DFT results

Rb$_2$LiBiF$_6$ (space group No. 225) | r2SCAN | Rb 4p PDOS per atom integrated over occupied states: 6.0 | band center ε_4p − E$_{VBM}$ of occupied Rb states: -8.67 eV | Bi 6s PDOS per atom integrated over occupied states: 1.8 | band center ε_6s − E$_{VBM}$ of occupied Bi states: -7.28 eV | Bi 6p PDOS per atom integrated over occupied states: 1.0 | band center ε_6p − E$_{VBM}$ of occupied Bi states: -4.14 eV